At the HSE06 level, the (010) surface of TaW2Mo in Imm2 (4.5 Å film) shows a calculated band gap of 0.00 eV.
According to PBEsol, the (010) face of TaNb2 in #65 (20.8 Å film) has a calculated band gap of 0.00 eV.
According to HSE06, the (001) face of CoCu3Sn6 in #14 (4.6 Å film) has a calculated band gap of 0.00 eV.
According to CAM-B3LYP, Ca2Li8As3P in #6 has a calculated band gap of 4.28 eV.
Measurements on C (graphene, P6/mmm) find a band gap of 0.0 eV (monolayer). At the rMGGAC level, a sheet of carbon in #191 (2 layers) (remark: doubtful: the k-points may have missed a band edge, or a crossing of bands) shows a calculated band gap of 0.46 eV.
At the HSE06 level, the (100) face of ScMnSi in #129 (9.4 Å film) shows a calculated band gap of 0.00 eV.
In experiments on bulk CdF2 (Fm-3m), the band gap is 8.0 eV (approximate). According to WC, the (110) face of cadmium fluoride in #136 (14.5 Å film) has a calculated band gap of 2.40 eV.
At the v2-sregTM level, the (110) surface of NbWO4 in I41md (9.8 Å film) shows a calculated band gap of 0.00 eV.
According to r2SCAN+D3(BJ)-ATM, the (100) surface of Zn2AlNO2 in Cmc21 (9.5 Å film) has a calculated band gap of 2.49 eV.
At the PBEsol level, the (010) face of Pd5Ni4 in #71 (8.0 Å film) shows a calculated band gap of 0.00 eV.
At the HSE06 level, the (010) face of Ni3AgSn2Sb in #8 (4.1 Å film) shows a calculated band gap of 0.00 eV.
At the r2SCAN level, the (11-20) face of In5N3As2 in #166 (6.9 Å film) shows a calculated band gap of 0.00 eV.